DFT results

compound, symmetry, system, expt., method, remark, result
Ti3MoSi8, Imm2, "V_Si⁰ defect (next to 2 Mo, 4 Si and 2 Ti), supercell of 36 atoms", -, PBE, -, D(E) averaged from about 0.4 eV below to about 0.4 eV above EF 0.359 states/eV per atom
Fe7Co4Ni3, P4/mmm, -, -, r²SCAN, -, D(E) averaged from about 0.4 eV below to about 0.4 eV above EF 0.786 states/eV per atom; electron spin polarization in an energy window around EF -66.61 %; maximum spin magnetic moment on a single atom 3.048 μ_B
TiNiSi2, Pmmn, -, -, PBE, -, D(E) averaged from about 0.4 eV below to about 0.4 eV above EF 0.449 states/eV per atom
MnS2, Pa-3, -, "MnS2 (pyrite, Pa-3): ordered moment 5 μB (for Mn)", PBEsol, -, D(E) averaged from about 0.4 eV below to about 0.4 eV above EF 0.657 states/eV per atom; electron spin polarization in an energy window around EF -95.04 %; maximum spin magnetic moment on a single atom 1.032 μ_B
Cu3PTe4, I-42m, "Cd substituting for Cu (site 1 of 2), 1 in 12", -, PBEsol, -, D(E) averaged from about 0.4 eV below to about 0.4 eV above EF 0.306 states/eV per atom
Li2RhPtGa4, R-3m, "Rh_Li⁰ defect, supercell of 32 atoms", -, LDA, -, D(E) averaged from about 0.4 eV below to about 0.4 eV above EF 0.326 states/eV per atom
CSi7, P-4m2, "B_Si defect (site 2 of 4), 1 in every 28 substituted", -, GFN1-xTB (tight binding), -, D(E) averaged from about 0.4 eV below to about 0.4 eV above EF 0.159 states/eV per atom
NbNiAl2, I-4m2, "Si_Al defect (site 2 of 2), 1 in every 18 substituted", -, r²SCAN, -, D(E) averaged from about 0.4 eV below to about 0.4 eV above EF 0.783 states/eV per atom
ordered Hf0.6Zr0.4N, R-3m, -, -, PBE, -, D(E) averaged from about 0.4 eV below to about 0.4 eV above EF 0.317 states/eV per atom
HfW5N6, P-31m, "H_i⁰ defect, supercell of 36 atoms", -, r2SCAN+SOC, -, D(E) averaged from about 0.4 eV below to about 0.4 eV above EF 0.392 states/eV per atom
ordered Si1.5Ge0.5C, Pm, -, -, r²SCAN, -, D(E) averaged from about 0.4 eV below to about 0.4 eV above EF 0.088 states/eV per atom
HfReSi, P-62m, "Ga_Si defect (9-fold site), doped with 16.7% gallium", -, LDA, -, D(E) averaged from about 0.4 eV below to about 0.4 eV above EF 0.418 states/eV per atom
HfTiSi4, Amm2, "Ga substituting for Si (site 3 of 4), 25% Ga", -, PBE, -, D(E) averaged from about 0.4 eV below to about 0.4 eV above EF 0.292 states/eV per atom
Al2GeI2, -, "Sb_Ge defect in a sheet, 1 in every 7 substituted", -, LDA, -, D(E) averaged from about 0.4 eV below to about 0.4 eV above EF 0.235 states/eV per atom
ordered Zr0.25Ti0.75N, Pm-3m, "V_N⁰ defect (next to 6 Ti), supercell of 32 atoms", -, r²SCAN, -, D(E) averaged from about 0.4 eV below to about 0.4 eV above EF 0.410 states/eV per atom
ordered W0.25Mo0.75N, P-3m1, -, -, rev-vdW-DF2, -, D(E) averaged from about 0.4 eV below to about 0.4 eV above EF 0.393 states/eV per atom
Pt3CuAl4, R3, "Cd substituting for Al (next to 2 Cu and 5 Pt), 25% Cd", -, PW91, "doubtful: the average over energy may be far from the value at the Fermi level itself, and can even change the other way", D(E) averaged from about 0.4 eV below to about 0.4 eV above EF 0.240 states/eV per atom
AlB4N3P2, Cm, -, -, PBE, -, D(E) averaged from about 0.4 eV below to about 0.4 eV above EF 0.133 states/eV per atom
palladium diselenide, Pbca, "Bi_Se defect, 1 in every 16 substituted", -, r²SCAN, -, D(E) averaged from about 0.4 eV below to about 0.4 eV above EF 0.518 states/eV per atom
Ba2MnCoO6, P-3m1, -, -, PBEsol, -, D(E) averaged from about 0.4 eV below to about 0.4 eV above EF 0.365 states/eV per atom; electron spin polarization in an energy window around EF 89.01 %; maximum spin magnetic moment on a single atom 2.146 μ_B
In2Ga4P3Sb3, Pmm2, "O_i⁰ defect, supercell of 24 atoms", -, r2SCAN+D4, -, D(E) averaged from about 0.4 eV below to about 0.4 eV above EF 0.027 states/eV per atom
Li6ZnGa2, C2/m, -, -, RPBE, -, D(E) averaged from about 0.4 eV below to about 0.4 eV above EF 0.368 states/eV per atom
ordered In0.5Al0.5P0.5Sb0.5, R3m, "In_Al⁰ defect, supercell of 28 atoms", -, LDA, -, D(E) averaged from about 0.4 eV below to about 0.4 eV above EF 0.102 states/eV per atom
Au5Cd8, I-43m, "Zn_Au defect (13-fold site), 1 in every 10 substituted", -, PBE, doubtful, D(E) averaged from about 0.4 eV below to about 0.4 eV above EF 0.183 states/eV per atom
Ti2CuAl, P4/mmm, -, -, r²SCAN, -, D(E) averaged from about 0.4 eV below to about 0.4 eV above EF 0.603 states/eV per atom; electron spin polarization in an energy window around EF 9.34 %; maximum spin magnetic moment on a single atom 0.592 μ_B
Ti2InN MAX phase, -, -, -, PBE, -, D(E) averaged from about 0.4 eV below to about 0.4 eV above EF 0.495 states/eV per atom
Zr3CN2, I4/mmm, -, -, LDA, -, D(E) averaged from about 0.4 eV below to about 0.4 eV above EF 0.253 states/eV per atom
ZrTaC2, R-3m, -, -, PW91, -, D(E) averaged from about 0.4 eV below to about 0.4 eV above EF 0.283 states/eV per atom
TiMoS4, P-6m2, "As_S defect (next to 3 Mo), 1 in every 16 substituted", -, GFN1-xTB (tight binding), -, D(E) averaged from about 0.4 eV below to about 0.4 eV above EF 0.752 states/eV per atom
TiV2W3N6, Imm2, -, -, r²SCAN, -, D(E) averaged from about 0.4 eV below to about 0.4 eV above EF 0.357 states/eV per atom; mixing energy relative to VWN2 and TiWN2 in the Imm2 structure -1.320 meV atom⁻¹
TaSiC2, P3m1, "vanadium at the Ta position (site 1 of 3), doped with 16.7% vanadium", -, r²SCAN, -, D(E) averaged from about 0.4 eV below to about 0.4 eV above EF 0.297 states/eV per atom
Rb, P1, "neutral Rb vacancy (site 2 of 8), 24-atom cell", -, PBE+D4, -, D(E) averaged from about 0.4 eV below to about 0.4 eV above EF 0.896 states/eV per atom